- Pt9 Sn1 Zn2 in P4/mmm: DFT-LDA density of states N(E) averaged over approximately E$_{F}$ ± 0.4 eV 0.713 states/eV per atom
- Ni2 Pt9 Rh1 in P4/mmm, substitutional manganese impurity at the nickel site (Mn$_{\mathrm{Ni}}$), substitution level 1/8: GGA-PBEsol density of states N(E) averaged over approximately E$_{F}$ ± 0.4 eV 1.495 states/eV per atom, DOS spin polarization near E$_{F}$ -10.10 %, total spin moment m$_{s}$ of the cell 12.88 μ_B, largest atomic spin magnetic moment 3.582 μ_B
- Cr5 Ge2 Mo1 in P-4m2: r2SCAN meta-GGA density of states N(E) averaged over approximately E$_{F}$ ± 0.4 eV 0.715 states/eV per atom, energy of mixing ΔE$_{mix}$ (reference states: Cr$_{3}$Ge and Mo$_{3}$Ge, both in space group Pm-3n) 40.14 meV/atom
- Fe1 Si1 U1 in Pnma: GGA-PBEsol density of states N(E) averaged over approximately E$_{F}$ ± 0.4 eV 1.558 states/eV per atom
- rock-salt ScS in Fm-3m, Mg substituting for Sc, 1 in 16: DFT-LDA density of states N(E) averaged over approximately E$_{F}$ ± 0.4 eV 0.496 states/eV per atom
- Ga3 La1 Ni1 in I4mm: r2SCAN+SOC density of states N(E) averaged over approximately E$_{F}$ ± 0.4 eV 0.469 states/eV per atom
- H3 Pu1 in P-3m1: HSE06 hybrid DFT (remark: doubtful) density of states N(E) averaged over approximately E$_{F}$ ± 0.4 eV 0.004 states/eV per atom, largest atomic spin magnetic moment 4.167 μ_B
- Bi1 O4 S8 Sc7 in I4mm: rev-vdW-DF2 density of states N(E) averaged over approximately E$_{F}$ ± 0.4 eV 0.170 states/eV per atom, energy of mixing ΔE$_{mix}$ (reference states: Bi$_{2}$OS$_{2}$ and Sc$_{2}$OS$_{2}$, both in space group P4/nmm) 42.48 meV/atom